rev-vdW-DF2 predicts that the transition state for P penetration into the Cu(100) surface (1.7 P atoms/nm², between its most stable site on the surface and that 2.15 to 4.3 Å deep) (remark: the saddle leads to a state with a displaced host atom) has a maximum host-atom displacement of 0.52 Å and a host strain energy E_strain of 2.19 eV.
rev-vdW-DF2 predicts that the barrier-top configuration for H diffusion into stepped Rh(211) (1.4 H atoms/nm², between its most stable site on the surface and that up to 2.15 Å deep) has a maximum host-atom displacement of 0.20 Å and a host strain energy E_strain of 0.31 eV.
rev-vdW-DF2 gives the transition state of chlorine in-diffusion at the Co–Si-terminated CoSi(100) surface (1.3 Cl atoms/nm², between its most stable site on the surface and that 2.15 to 4.3 Å deep) (remark: the saddle leads to a state with a displaced host atom) a maximum host-atom displacement of 0.74 Å and a host strain energy E_strain of 4.80 eV.
rev-vdW-DF2 gives the transition-state structure for P diffusing into PtSi(011) (Si termination) (axes b < a < c, 1.3 P atoms/nm², between its most stable site up to 2.37 Å deep and that 2.37 to 4.73 Å deep) (remark: the saddle leads to a state with a displaced host atom) a maximum host-atom displacement of 1.07 Å and a host strain energy E_strain of 4.48 eV.
rev-vdW-DF2 predicts that the transition state for diffusion of F into the Ir(111) surface (the most weakly bound atom of an adsorbed layer of 10.3 F atoms/nm² (6 per cell), with the others left on the surface, between its most stable site on the surface and that 2.15 to 4.3 Å deep) (remark: the saddle leads to a state with a displaced host atom) has a greatest distance moved by a host atom under the combined influence of the cell's F atoms of 0.92 Å and a lattice distortion energy of the host per cell, induced by all F atoms together of 4.00 eV.